Hf6TiMnPd4 [I4mm] was studied in AM05 (remark: not the ground state; doubtful: it includes the strain energy of another functional's geometry), where its mixing enthalpy with respect to P4mm Hf3TiPd2 and P4mm Hf3MnPd2 equals 32.79 meV per atom.